Task: estimate the HISS result for the scandium–copper complex (Sc_Hf–Cuᵢ) in m-hafnia (μ_tot(q = -1) = 1 μB, μ_tot(q = -2) = 0 μB) (remark: one charge is never the lowest (negative U)).
Answer: mass-weighted structural difference ΔQ = (Σ mi ΔR_i²)^½ between charge states -1 and -2 2.56 amu^½ Å and max. atomic displacement, -1/-2 0.14 Å

Task: estimate the DFT-HSE06 result for iron incorporated on the lanthanum sublattice (FeLa) in hexagonal lanthana (μ_tot(q = 0) = 5 μB, μ_tot(q = -1) = 4 μB).
Answer: mass-weighted structural difference ΔQ = (Σ mi ΔR_i²)^½ between charge states 0 and -1 5.23 amu^½ Å and max. atomic displacement, 0/-1 0.80 Å

Q: What does DFT-HSE06 give for Ge on Si's site next to Ge on Si's site in beta-Si3N4 [P63/m] (net spin 1 μB at charge -1 and 0 μB at charge -2, in a metastable form at charge -1) (remark: it has rearranged away from the named sites; one charge is never the lowest (negative U))?
A: The mass-weighted structural difference ΔQ = (Σ mi ΔR_i²)^½ between charge states -1 and -2 is 4.27 amu^½ Å and the max. atomic displacement, -1/-2 is 0.48 Å.

Task: estimate the DD-r2SCAN result for the tin–carbon complex (Sn_Si–Cᵢ) in diamond cubic silicon (μ_tot(q = 0) = 0 μB, μ_tot(q = -1) = 1 μB).
Answer: mass-weighted structural difference ΔQ = (Σ mi ΔR_i²)^½ between charge states 0 and -1 1.33 amu^½ Å and max. atomic displacement, 0/-1 0.10 Å